First-principles data

LaY3Zn3Ga (space group R-3m), R-3m order with 25% unlike pairs by HSE (remark: doubtful: it includes the strain energy of another functional's geometry) => energy per atom referenced to the R3m-ordered phase with 50% unlike pairs -3.280 meV per atom